First-principles data

r2SCAN+rVV10//rev-vdW-DF2 predicts that the reaction Ru(hfac)2* → Ru(CF3C(O)CC(CF3)O)(hfac)* + H* on Ru(0001) (hfac: hexafluoroacetylacetonate) (remark: the same calculation in rev-vdW-DF2 missed its lab check) has an activation barrier from the adsorbed reactant of 1.53 eV. rev-vdW-DF2 gives the loss of one H atom from adsorbed CHCHCHCH(CH)O to the Mo(111) surface, leaving CHCHCHCH(C)O* and H* (remark: this method missed its lab check) an activation barrier from the adsorbed reactant of 0.22 eV. r2SCAN+rVV10//rev-vdW-DF2 predicts that the reaction Rh(C2H4)2(Cp)* → Rh(cyclo[CCHCHCHCH])(C2H4)2* + H* on Rh(111) precovered with 10.2 O per nm² (A = 1.57 nm²) (remark: the same calculation in rev-vdW-DF2 missed its lab check on clean surfaces' barriers; includes a transfer of charge that depends on the cell, and is probably overstated; the slab's lower magnetic state isn't used) has an activation barrier from the adsorbed reactant of 0.43 eV.